Simulation summary

With Boltzmann equation in r2SCAN, we obtain for Br1 Cl1 Cs1 In1 O3 Te1 (P21/c) a coherence fraction κ_C/(κ_P + κ_C) at 300 K from r2SCAN BTE calculations of 50.28 %, a highest-to-lowest directional ratio of lattice thermal conductivity κ_l at 300 K obtained by solving the BTE with r2SCAN force constants of 2.28, a smallest principal value of the lattice thermal conductivity tensor at 300 K from the Boltzmann transport equation with r²SCAN of 0.25 W/m-K, an average relative linewidth ⟨Γ/ω⟩ at 300 K from the r2SCAN phonon Boltzmann equation of 7.76 % and a r2SCAN direction-averaged lattice thermal conductivity κ_L at 300 K of 0.40 W/m-K.
With Boltzmann equation in r2SCAN, we obtain for MgHg3As16 (P21) a coherence fraction κ_C/(κ_P + κ_C) at 300 K from r2SCAN BTE calculations of 25.67 %, an average relative linewidth ⟨Γ/ω⟩ at 300 K from the r2SCAN phonon Boltzmann equation of 2.34 % and an average κ_L at 300 K (BTE, r2SCAN) of 0.47 W/m-K.
With Boltzmann equation in r2SCAN, we obtain for Al1 As1 S1 Zn1 (R3m) a coherence fraction κ_C/(κ_P + κ_C) at 300 K from r2SCAN BTE calculations of 0.56 %, a highest-to-lowest directional ratio of lattice thermal conductivity κ_l at 300 K obtained by solving the BTE with r2SCAN force constants of 1.00, a lowest directional κ_L at 300 K (r2SCAN) of 17.5 W/m-K, an average relative linewidth ⟨Γ/ω⟩ at 300 K from the r2SCAN phonon Boltzmann equation of 0.99 % and an average κ_L at 300 K (BTE, r2SCAN) of 17.55 W/m-K.
With Boltzmann equation in r2SCAN, we obtain for CaPt3O6 (C2/m) a coherence fraction κ_C/(κ_P + κ_C) at 300 K from r2SCAN BTE calculations of 1.00 %, a highest-to-lowest directional ratio of lattice thermal conductivity κ_l at 300 K obtained by solving the BTE with r2SCAN force constants of 4.46, a smallest principal value of the lattice thermal conductivity tensor at 300 K from the Boltzmann transport equation with r²SCAN of 6.19 W/m-K, an average relative linewidth ⟨Γ/ω⟩ at 300 K from the r2SCAN phonon Boltzmann equation of 0.80 % and an average κ_L at 300 K (BTE, r2SCAN) of 18.96 W/m-K.
With Boltzmann equation in r2SCAN, we obtain for Zr4O5N2 (I4cm) a coherence fraction κ_C/(κ_P + κ_C) at 300 K from r2SCAN BTE calculations of 16.42 %, a highest-to-lowest directional ratio of lattice thermal conductivity κ_l at 300 K obtained by solving the BTE with r2SCAN force constants of 1.08, a smallest principal value of the lattice thermal conductivity tensor at 300 K from the Boltzmann transport equation with r²SCAN of 6.56 W/m-K, a mean phonon Γ/ω (r2SCAN, 300 K) of 2.7 % and a r2SCAN direction-averaged lattice thermal conductivity κ_L at 300 K of 6.73 W/m-K.
With Boltzmann equation in r2SCAN+rVV10, we obtain for Al2 N4 O1 Si1 W1 (P3m1) a coherence fraction κ_C/(κ_P + κ_C) at 300 K from r2SCAN BTE calculations of 0.06 %, a κ_lat anisotropy (most conductive over least conductive direction) at T = 300 K in r2SCAN with a dispersion correction of 41.1, a smallest principal value of the lattice thermal conductivity tensor at 300 K from the Boltzmann transport equation with r²SCAN of 4.35 W/m-K, a mean fractional phonon linewidth ⟨Γ/ω⟩ at T = 300 K from vdW-corrected r²SCAN of 0.2 % and an average κ_L at 300 K (BTE, r2SCAN) of 120.67 W/m-K.
Calculations on Al2 O6 W1 (P-31m) with Boltzmann equation in r2SCAN yield a coherence fraction κ_C/(κ_P + κ_C) at 300 K from r2SCAN BTE calculations of 1.58 %, a highest-to-lowest directional ratio of lattice thermal conductivity κ_l at 300 K obtained by solving the BTE with r2SCAN force constants of 1.21, a smallest principal value of the lattice thermal conductivity tensor at 300 K from the Boltzmann transport equation with r²SCAN of 21.39 W/m-K, an average relative linewidth ⟨Γ/ω⟩ at 300 K from the r2SCAN phonon Boltzmann equation of 0.84 %, an average κ_L at 300 K (BTE, r2SCAN) of 22.86 W/m-K and a r2SCAN orientationally averaged lattice thermal conductivity κ_lat for 20 nm grains at 300 K of 7.7 W/m-K.
With Boltzmann equation in r2SCAN, we obtain for HfZrO4 (P-1) a coherence fraction κ_C/(κ_P + κ_C) at 300 K from r2SCAN BTE calculations of 4.00 %, a highest-to-lowest directional ratio of lattice thermal conductivity κ_l at 300 K obtained by solving the BTE with r2SCAN force constants of 1.33, a smallest principal value of the lattice thermal conductivity tensor at 300 K from the Boltzmann transport equation with r²SCAN of 8.34 W/m-K, a mean phonon Γ/ω (r2SCAN, 300 K) of 1.5 % and a r2SCAN direction-averaged lattice thermal conductivity κ_L at 300 K of 9.96 W/m-K.
With Boltzmann equation in r2SCAN+rVV10, we obtain for SnGeTe2 (P2/m) a coherence fraction κ_C/(κ_P + κ_C) at 300 K from r2SCAN BTE calculations of 2.70 % and an average relative linewidth ⟨Γ/ω⟩ at 300 K from the r2SCAN phonon Boltzmann equation of 1.58 %.
With Boltzmann equation in r2SCAN, we obtain for alpha-MgH2 (P42/mnm) a coherence fraction κ_C/(κ_P + κ_C) at 300 K from r2SCAN BTE calculations of 0.38 %, a highest-to-lowest directional ratio of lattice thermal conductivity κ_l at 300 K obtained by solving the BTE with r2SCAN force constants of 1.46, a smallest principal value of the lattice thermal conductivity tensor at 300 K from the Boltzmann transport equation with r²SCAN of 32.58 W/m-K, an average relative linewidth ⟨Γ/ω⟩ at 300 K from the r2SCAN phonon Boltzmann equation of 0.92 % and a r2SCAN direction-averaged lattice thermal conductivity κ_L at 300 K of 37.6 W/m-K.
Calculations on PaCoGe (Pnma) with Boltzmann equation in r2SCAN yield a coherence fraction κ_C/(κ_P + κ_C) at 300 K from r2SCAN BTE calculations of 4.00 %, a highest-to-lowest directional ratio of lattice thermal conductivity κ_l at 300 K obtained by solving the BTE with r2SCAN force constants of 1.95, a smallest principal value of the lattice thermal conductivity tensor at 300 K from the Boltzmann transport equation with r²SCAN of 2.37 W/m-K, an average relative linewidth ⟨Γ/ω⟩ at 300 K from the r2SCAN phonon Boltzmann equation of 2.00 % and an average κ_L at 300 K (BTE, r2SCAN) of 3.54 W/m-K.
Calculations on Cs4BaSr3Sb3AsO12 (P3) with Boltzmann equation in r2SCAN yield a coherence fraction κ_C/(κ_P + κ_C) at 300 K from r2SCAN BTE calculations of 18.37 %, a highest-to-lowest directional ratio of lattice thermal conductivity κ_l at 300 K obtained by solving the BTE with r2SCAN force constants of 2.70, a smallest principal value of the lattice thermal conductivity tensor at 300 K from the Boltzmann transport equation with r²SCAN of 0.52 W/m-K, an average relative linewidth ⟨Γ/ω⟩ at 300 K from the r2SCAN phonon Boltzmann equation of 3.86 % and a r2SCAN direction-averaged lattice thermal conductivity κ_L at 300 K of 1.11 W/m-K.
Calculations on Be1 S3 Si1 (Pmna) with Boltzmann equation in r2SCAN yield a coherence fraction κ_C/(κ_P + κ_C) at 300 K from r2SCAN BTE calculations of 4.76 %, a highest-to-lowest directional ratio of lattice thermal conductivity κ_l at 300 K obtained by solving the BTE with r2SCAN force constants of 1.47, a lowest directional κ_L at 300 K (r2SCAN) of 7.80 W/m-K, an average relative linewidth ⟨Γ/ω⟩ at 300 K from the r2SCAN phonon Boltzmann equation of 0.69 % and an average κ_L at 300 K (BTE, r2SCAN) of 9.23 W/m-K.
With Boltzmann equation in r2SCAN, we obtain for GaAl3As4 (P-43m) a coherence fraction κ_C/(κ_P + κ_C) at 300 K from r2SCAN BTE calculations of 0.53 %, a highest-to-lowest directional ratio of lattice thermal conductivity κ_l at 300 K obtained by solving the BTE with r2SCAN force constants of 1.00, a smallest principal value of the lattice thermal conductivity tensor at 300 K from the Boltzmann transport equation with r²SCAN of 48.58 W/m-K, an average relative linewidth ⟨Γ/ω⟩ at 300 K from the r2SCAN phonon Boltzmann equation of 0.31 % and an average κ_L at 300 K (BTE, r2SCAN) of 48.58 W/m-K.
With Boltzmann equation in r2SCAN, we obtain for Ba1 Cs1 O20 Rb5 Si8 (Pm) a coherence fraction κ_C/(κ_P + κ_C) at 300 K from r2SCAN BTE calculations of 50.00 %, a highest-to-lowest directional ratio of lattice thermal conductivity κ_l at 300 K obtained by solving the BTE with r2SCAN force constants of 2.49, a smallest principal value of the lattice thermal conductivity tensor at 300 K from the Boltzmann transport equation with r²SCAN of 0.47 W/m-K, an average relative linewidth ⟨Γ/ω⟩ at 300 K from the r2SCAN phonon Boltzmann equation of 6.70 % and a r2SCAN direction-averaged lattice thermal conductivity κ_L at 300 K of 0.73 W/m-K.
With Boltzmann equation in r2SCAN, we obtain for Al1 B1 Cu2 Se4 (I-4) a coherence fraction κ_C/(κ_P + κ_C) at 300 K from r2SCAN BTE calculations of 2.58 %, a maximum-to-minimum directional phonon thermal conductivity ratio at 300 K from the r²SCAN functional of 1.1, a lowest directional κ_L at 300 K (r2SCAN) of 4.87 W/m-K, a mean phonon Γ/ω (r2SCAN, 300 K) of 2.0 % and an average κ_L at 300 K (BTE, r2SCAN) of 5.04 W/m-K.
Calculations on CdZnTeSe (R3m) with Boltzmann equation in r2SCAN+rVV10 yield a coherence fraction κ_C/(κ_P + κ_C) at 300 K from r2SCAN BTE calculations of 1.06 %, a highest-to-lowest directional ratio of lattice thermal conductivity κ_l at 300 K obtained by solving the BTE with r2SCAN force constants of 1.13, a smallest principal value of the lattice thermal conductivity tensor at 300 K from the Boltzmann transport equation with r²SCAN of 6.23 W/m-K, a mean fractional phonon linewidth ⟨Γ/ω⟩ at T = 300 K from vdW-corrected r²SCAN of 1.9 % and an average κ_L at 300 K (BTE, r2SCAN) of 6.76 W/m-K.
With Boltzmann equation in r2SCAN, we obtain for AgZn2AlO4 (I-42m) a coherence fraction κ_C/(κ_P + κ_C) at 300 K from r2SCAN BTE calculations of 5.23 %, a maximum-to-minimum directional phonon thermal conductivity ratio at 300 K from the r²SCAN functional of 1.2, a lowest directional κ_L at 300 K (r2SCAN) of 3.70 W/m-K, a mean phonon Γ/ω (r2SCAN, 300 K) of 2.4 % and an average κ_L at 300 K (BTE, r2SCAN) of 4.23 W/m-K.
Calculations on Cs1 Ga1 P2 (P21/c) with Boltzmann equation in r2SCAN yield a coherence fraction κ_C/(κ_P + κ_C) at 300 K from r2SCAN BTE calculations of 3.64 %, a highest-to-lowest directional ratio of lattice thermal conductivity κ_l at 300 K obtained by solving the BTE with r2SCAN force constants of 3.84, a smallest principal value of the lattice thermal conductivity tensor at 300 K from the Boltzmann transport equation with r²SCAN of 0.68 W/m-K, an average relative linewidth ⟨Γ/ω⟩ at 300 K from the r2SCAN phonon Boltzmann equation of 1.36 % and an average κ_L at 300 K (BTE, r2SCAN) of 1.89 W/m-K.
With Boltzmann equation in r2SCAN, we obtain for Ba1 Bi1 K1 O7 U1 (Ama2) a coherence fraction κ_C/(κ_P + κ_C) at 300 K from r2SCAN BTE calculations of 16.23 %, a highest-to-lowest directional ratio of lattice thermal conductivity κ_l at 300 K obtained by solving the BTE with r2SCAN force constants of 1.59, a smallest principal value of the lattice thermal conductivity tensor at 300 K from the Boltzmann transport equation with r²SCAN of 1.91 W/m-K, an average relative linewidth ⟨Γ/ω⟩ at 300 K from the r2SCAN phonon Boltzmann equation of 3.06 % and an average κ_L at 300 K (BTE, r2SCAN) of 2.52 W/m-K.